Simulation summary

bixbyite diindium trioxide (Ia-3), Al–N defect pair (Al(In)–N(O)), charge 0, C1 symmetry, atom: the defect's N, with 1 Al, 3 In and 2 O as neighbours by DFT-r2SCAN → Einstein wavenumber ν̃_E in the stiffest direction with the remaining atoms held fixed 578 1/cm, ν̃_E (intermediate-stiffness axis, all other atoms fixed) 441 1/cm, lowest principal Einstein frequency of the atom with the rest of the lattice held fixed 382 1/cm
4H-carborundum, Ga–S defect pair (Ga(Si)–S(C)), 4H polytype, charge +1, Cs symmetry, atom: the defect's S, with 3 Si and 1 Ga as neighbours by DFT-r2SCAN → Einstein wavenumber ν̃_E in the stiffest direction with the remaining atoms held fixed 428 1/cm, ν̃_E (intermediate-stiffness axis, all other atoms fixed) 426 1/cm, lowest principal Einstein frequency of the atom with the rest of the lattice held fixed 406 1/cm
HfO2 (hafnium(IV) oxide) (Pca2_1), C dopant on an O site (C(O)), charge +2, at a 4-fold site of O, C1 symmetry, atom: the defect's C, with 2 O and 3 Hf as neighbours by DFT-r2SCAN → Einstein wavenumber ν̃_E in the stiffest direction with the remaining atoms held fixed 776 1/cm, ν̃_E (intermediate-stiffness axis, all other atoms fixed) 707 1/cm, lowest principal Einstein frequency of the atom with the rest of the lattice held fixed 490 1/cm